Calculated properties

WMn8Ni [P4/m]; r²SCAN; density 7.97 g/cm³; cohesive energy 3.82 eV/atom; states at Fermi level 0.63 per eV per atom
MgZr3Pd4 [#229]; r²SCAN; energy of formation -0.60 eV/atom
MnTcO3 [#161]; r²SCAN+U+rVV10; volume 11.0 Å³/atom
CaGaSn [#194]; r²SCAN; volume 25.6 Å³/atom
Zr2Nb7Se [#123]; r²SCAN+rVV10; volume 18.5 Å³/atom
Cs2YI2Cl4 [#139]; r²SCAN+rVV10; volume 35.9 Å³/atom
SrNiGe [#62]; PBE; density 5.28 g/cm³; energy above competing phases -31 meV/atom; cohesive energy 3.88 eV/atom; states at Fermi level 0.58 per eV per atom
Cs2TlBiF6 [#225]; HSE06; calculated least direct gap 3.90 eV
SiHF3 [P21/c]; HSE06; calculated band gap 10.04 eV
Li2HgSn [#216]; r²SCAN; volume 19.3 Å³/atom
EuRh3B2 [#191]; PBE; density 9.89 g/cm³; energy above competing phases -11 meV/atom; cohesive energy 5.89 eV/atom; states at Fermi level 0.53 per eV per atom
Ti6GaPb [#187]; PBE; net moment 0.00 μB/atom
Zr2Co3Ga [R-3m]; r²SCAN; density 8.05 g/cm³; energy above competing phases 62 meV/atom; cohesive energy 5.07 eV/atom; states at Fermi level 0.80 per eV per atom
Ca3Pt4Ge4 [#217], NM calculation; r²SCAN; energy of formation -0.83 eV/atom
CdSO4 [#63]; r²SCAN; bulk modulus 87 GPa
LiMo3AsS5 [#36]; r²SCAN; net moment 0.00 μB/atom